Crystal, System, Functional, Remark, Isotropic ¹⁷⁷Hf hyperfine coupling a [MHz], Axial ¹⁷⁷Hf hyperfine coupling b (A∥ = a + 2b) [MHz]
monoclinic hafnium dioxide, "Wᵢ defect, charge +1, spin 1/2, about C1 symmetry, nucleus: Hf with 7 O at 2.04 to 2.26 Å, 4.94 Å from the atom with the most spin", PBEsol on HSE06 geometries, hardly checked against measurements for such a metal; the isotropic part lacks core polarization, 22.1, 1.22